Computed values

Hf3S2Se2Te2, neutral Hf vacancy (next to 1 S, 3 Se and 2 Te) in a sheet, cell size N_atoms = 27 / r²SCAN / work function 5.85 eV
orthorhombic NbIrSi(100) slab [#62], thickness t = 9.6 Å / MACE-MPA-0 (machine-learned potential) / surface energy 2.93 J/m2
orthorhombic Li2La2In11Ga [#42] / PBEsol / density 7.099 g/cm³ / mean distance to the nearest neighbour 3.109 Å / lattice constant a 9.209 Å / lattice constant b 9.287 Å / lattice constant c 17.77 Å / mean distance from In to its 12 nearest neighbours 3.234 Å
AlInGaAs3 [P1] / PET-OMat-S+D3(BJ) (machine-learned potential) / longitudinal speed of sound in a polycrystal 4.676 km/s / transverse speed of sound in a polycrystal 2.579 km/s / elastic Debye temperature 294.3 K
orthorhombic Na2CdSiO4 [#20], Ge substitutional on Si, 1 out of 4 / SCAN / computed widest gap near the Fermi level 2.806 eV / computed gap between filled and empty levels 2.806 eV
tetragonal KIn4(100) slab [#139], thickness t = 7.4 Å / PBE / mean distance to the nearest neighbour 3.173 Å / distance between the film's outermost nuclei 5.412 Å / shortest distance between two atoms 2.960 Å
SnGe2SSe2 [P3m1], (11-20) surface, 4.0 Å film / PBEsol / ionization potential 4.88 eV
sinoite (Si2N2O), neutral N vacancy, 30-atom supercell, referenced to the pure elements / AM05 (remark: doubtful: it includes the strain energy of another functional's geometry) / formation energy 5.60 eV
hexagonal TaNbN2(11-20) slab [#187], thickness t = 5.8 Å / r²SCAN (remark: doubtful: it includes the strain energy of another functional's geometry) / surface energy 3.28 J/m2
rhombohedral SnCSi6(11-20) slab [#160], thickness t = 7.5 Å / PBEsol+SOC / density of states within about 0.2 eV of the Fermi level 0.210 states/eV per atom
orthorhombic TaPtSi2(100) slab [#31], thickness t = 7.0 Å / PBEsol / electron affinity 4.61 eV
orthorhombic Ta2O5(010) slab [#59], thickness t = 13.1 Å / PBE0@PBE / ionization potential 7.23 eV
monoclinic Mg2Cd4SeTe5 [#8] / MACE-MPA-0+D3(BJ) (machine-learned potential) / bulk modulus 39 GPa
AgCrS2 [R3m], (11-20) surface, 5.2 Å film / PBEsol / largest spin moment on one atom 2.951 μB
orthorhombic CsPbBr3 [Pnma], (010) surface, 4.7 Å film / HSE06@PBE / ionization potential 7.00 eV [experimental value: CsPbBr3 (Pnma): ionisation energy 5.91 eV (film, UPS)]
SnGe3O4 [I4mm] / LDA (remark: doubtful: it includes the strain energy of another functional's geometry) / formation energy -1.34 eV/atom